DFT results

MACE-MPA-0 (machine-learned potential) gives BaPb3V2O8 (space group Amm2) a cell volume per atom of 14.8 Å^3/atom.

PBEsol predicts that Pb_{Pt} in L11 PtCu (substitution level 1/16) has a substitutional energy of 1.51 eV.

HSE06 predicts that a neutral As-on-Al antisite (next to 4 As) in In3Al2P2As3 (space group Imm2) (30-atom cell, from the pure elements) (remark: doubtful: it includes the strain energy of another functional's geometry) has a formation energy of 2.66 eV.

PBEsol predicts that DyAsO4 (space group I41/amd) has a total magnetic moment per atom of 0.83 μB/atom.

r2SCAN gives neutral Va_{N} in Ba2IrAgN (barium iridium silver nitride) (space group #123) (30-site supercell, all Δμ = 0 relative to the elemental phases) a formation energy of 3.91 eV.

HSE06 gives Ta_{Al} (6-fold site) in delta-Pd2Al3 (substitution level 1/27) an average DOS within approximately ±0.4 eV of the Fermi level of 0.208 states/eV per atom.

r2SCAN gives Sc substituting for Ni in LaNiO3 (space group R-3c) (25% Sc) a lattice parameter a of 5.534 angstrom, a lattice constant c of 13.27 angstrom, a mean distance between the dopant and its 6 nearest neighbours of 2.044 angstrom and a relative change in volume per atom of 4.170 %.

r2SCAN+D3(BJ) gives a CdZn2S2Te(11-20) slab (space group #156) (8.1 Å slab) a computed bandgap energy of 2.03 eV.